r2SCAN on r2SCAN+rVV10 geometries run on hydroxylated monoclinic HfO2(-111), with 2.3 terminal OH and 2.3 bridging OH per nm², surface O atom (bonded to H and Hf, and to Hf of the adsorbate; 0.1 Å above the adsorbate-free surface's top heavy atom) beside the adsorbed product of the step O-HfCl3* + H2O → O-HfCl2(OH)* + HCl (earlier: HfCl4 binds at O-H and loses Cl as HCl), coverage 0.76 per nm² (remark: the product may have lower forms) finished: Bader charge of O (ground state) = -1.30 e, Bader charge of O (with the core hole, counting its charge) = -0.83 e
DFT-r2SCAN run on α-Al2O3 [R-3c], interstitial Ru, charge -2 finished: Bader charge of O (one atom 2.7 Å from the defect's centre) = -1.67 e, Bader charge of O (one atom 2.8 Å from the defect's centre) = -1.67 e, Bader charge of Al (one atom 2.8 Å from the defect's centre) = 2.51 e, Bader charge of O (mean over 2 atoms 2.9 Å from the defect's centre) = -1.66 e, Bader charge of O (mean over 2 atoms 3.0 Å from the defect's centre) = -1.66 e, Bader charge of O (mean over 2 atoms 3.1 Å from the defect's centre, the lower in value of 2 sorts there) = -1.67 e
r2SCAN on r2SCAN+rVV10 geometries run on non-crystalline SiO₂ carrying 4.1 OH per nm² of surface, O atom (in ClHHfO; bonded to H and Hf) of the adsorbed product of the step (O)2HfCl2* + H2O → (O)2HfCl(OH)* + HCl (earlier: HfCl4 binds at O-H and loses Cl as HCl, then the grafted group loses Cl as HCl to another O-H), 0.69 nm⁻² coverage (remark: one small patch, and a learned potential made the glass; the surface is metastable, as it has a lower form; the product may have lower forms) finished: Bader charge of O (ground state) = -1.23 e, Bader charge of O (with the core hole, counting its charge) = -0.72 e, adsorbate's gain of Bader electrons with the core hole (which overstates the charge transfer) = 0.22